Calculated properties

r2SCAN meta-GGA predicts that the (102) surface of Fe2Co [I4/mmm] has a surface energy of 2.8 J/m².

r²SCAN+rVV10 predicts that the Sn2Au(0001) surface [P-3m1] has a surface energy of 0.8 J/m².

r2SCAN meta-GGA gives the (211) surface of VS2 [I-4m2] a surface energy of 0.3 J/m².

r2SCAN meta-GGA gives the Al7Mg4YC8(10-11) surface [P3m1] a surface energy of 1.6 J/m².

r²SCAN+rVV10 gives the CuSr2O2Cl(0001) surface [R-3m] a surface energy of 0.7 J/m².

r2SCAN meta-GGA predicts that the MgAgF5(001) surface [P-1] has a surface energy of 0.5 J/m².

r2SCAN meta-GGA gives the (10-14) surface of LiVO3 [R3c] a surface energy of 0.8 J/m².

r²SCAN+rVV10 predicts that the (210) surface of TlNbI3Br2Cl [P1] has a surface energy of 0.2 J/m².

DFT (PBEsol) gives the Pt5Si3(001) surface [Amm2] a surface energy of 1.6 J/m².

r²SCAN+D4 predicts that the PtSiS(110) surface [P213] has a surface energy of 1.7 J/m².

r²SCAN+rVV10 gives the SOF2(100) surface [P21] a surface energy of 0.1 J/m².

r2SCAN meta-GGA gives the (110) surface of Ir2SnSb4Te [Pnnm] (remark: may be polar) a surface energy of 1.1 J/m².

r2SCAN meta-GGA predicts that the RuB(11-20) surface [P-6m2] has a surface energy of 3.1 J/m².

r²SCAN+U predicts that the (0001) surface of Ca3WO6 [R3] has a surface energy of 1.0 J/m².

r²SCAN+rVV10 gives the AgTe7(110) surface [C2] a surface energy of 0.3 J/m².

r2SCAN meta-GGA gives the SnAl2ZnSb4(110) surface [I-42m] a surface energy of 0.6 J/m².

r²SCAN+rVV10 predicts that the WTiO4(31-1) surface [C2/m] has a surface energy of 1.6 J/m².

r2SCAN meta-GGA gives the TaIrK2O6(211) surface [Fm-3m] a surface energy of 1.2 J/m².

r2SCAN meta-GGA predicts that the AlPtNb4Ta2(001) surface [Pmmm] has a surface energy of 2.5 J/m².

r²SCAN+rVV10 predicts that the (010) surface of Cs3TaSb8 [C2] has a surface energy of 0.2 J/m².

r²SCAN+U predicts that the FeMgLuO4(0001) surface [R3m] (remark: may be polar) has a surface energy of 1.5 J/m².

r2SCAN meta-GGA gives the K3TeSeSBr(110) surface [Pm] a surface energy of 0.2 J/m².

r2SCAN meta-GGA predicts that the wurtzite AlN(21-30) surface has a surface energy of 2.5 J/m².

r2SCAN meta-GGA gives the Ir2Sc2Ba3O12(310) surface [Pn-3m] a surface energy of 1.2 J/m².

r²SCAN+rVV10 gives the (114) surface of AgCdSbSe4 [I-4] a surface energy of 0.5 J/m².

r2SCAN meta-GGA gives the (112) surface of Mg2SnGeSb4 [I-4] a surface energy of 0.5 J/m².

r2SCAN meta-GGA gives the ZnCu2GeTeS3(010) surface [Cm] a surface energy of 0.5 J/m².

r²SCAN+rVV10 predicts that the MoWTe2S2(012) surface [Pmc21] (remark: may be polar) has a surface energy of 0.9 J/m².

r2SCAN meta-GGA gives the SnFe8(10-11) surface [R-3] a surface energy of 2.0 J/m².

r2SCAN meta-GGA gives the Ru3MoY2(20-25) surface [R-3m] a surface energy of 2.0 J/m².

r²SCAN+U predicts that the NbFeO4(111) surface [P21212] has a surface energy of 1.1 J/m².

r²SCAN+rVV10 predicts that the In4CaSrSb2As2(100) surface [P21/m] has a surface energy of 0.7 J/m².